Simulation summary

Tl6SCl4 in P4/mnc / r²SCAN+rVV10 / theoretical min. direct gap: 1.77 eV / theoretical band gap including spin-orbit coupling: 1.56 eV
silver copper selenide in Cm / DFT (r2SCAN) / theoretical min. direct gap: 0.48 eV
ordered Ba3Sb1.5P0.5 in P21/c / hybrid DFT (HSE06) / theoretical min. direct gap: 1.37 eV / theoretical band gap including spin-orbit coupling: 1.29 eV / theoretical minimum direct band gap with spin-orbit coupling: 1.30 eV
thallium promethium yttrium selenide (Tl3Pm2YSe6) in C2/m / r²SCAN+rVV10 (remark: 4f levels left out) / theoretical min. direct gap: 2.01 eV / theoretical band gap including spin-orbit coupling: 1.34 eV / theoretical minimum direct band gap with spin-orbit coupling: 1.81 eV
KCu4(PO4)3 in P-1 / hybrid DFT (HSE06) / theoretical min. direct gap: 3.82 eV
C16H17ClN2O3 in P-1 / hybrid DFT (HSE06) / theoretical min. direct gap: 3.04 eV / theoretical band gap including spin-orbit coupling: 2.95 eV
Ca3C3Cl2 in Cmcm / hybrid DFT (HSE06) / theoretical min. direct gap: 2.08 eV / theoretical band gap including spin-orbit coupling: 2.00 eV
TlNbB2O6 in Pna21 / hybrid DFT (HSE06) / theoretical min. direct gap: 4.89 eV / theoretical band gap including spin-orbit coupling: 4.69 eV / theoretical minimum direct band gap with spin-orbit coupling: 4.77 eV